DFT results

Within SCC-DFTB+LJ (tight binding), C$_{4}$H$_{6}$ in C2/m (remark: doubtful) is found to have an average electron effective mass of 3.77 m₀.